formula & symmetry & functional & result \\
\hline
CaPdF5 & Immm & r²SCAN & density of states within about 0.2 eV of the Fermi energy 0.149 states/eV per atom \\
RbK4AuAs2 & R-3m & MACE-MPA-0 (machine-learned potential) & volume per atom 33.2 Å^3/atom \\